Computed values

Calculations on a C atom (bonded to H and 2 C) of intact adsorbed acetylacetone (enol) on clean Si(100)-p(2×2) with buckled dimers (surface coverage 0.85 nm⁻²) with HSE06 ΔSCF on r2SCAN+rVV10 geometries (remark: not checked against measurements; at best metastable, as a reacted form is lower) yield a core-level C 1s binding-energy shift (relative to C bonded to H and 2 C in gaseous Hacac) of -1.15 eV. Calculations on a C atom (in C10H8Co; bonded to 2 C and Co, and to 2 Ru of the surface; one of 2 alike) of reacted CoCp2 (split into C10H8Co (on Ru) and 2 × H (on Ru)) on RuAl(110) (clean surface) (surface coverage 1.00 nm⁻²) with r2SCAN ΔSCF on r2SCAN+rVV10 geometries (remark: not checked against measurements; other products may be lower) yield a core-level C 1s binding-energy shift (relative to C bonded to 4 H in gaseous CH4, after adding the adsorbate-free surface's work function) of -1.70 eV, an initial-state part of the C 1s shift (relative to C bonded to 4 H in gaseous CH4, after adding the adsorbate-free surface's work function) of 2.74 eV and a final-state (screening) part of the C 1s shift (relative to C bonded to 4 H in gaseous CH4, after adding the adsorbate-free surface's work function) of -4.44 eV.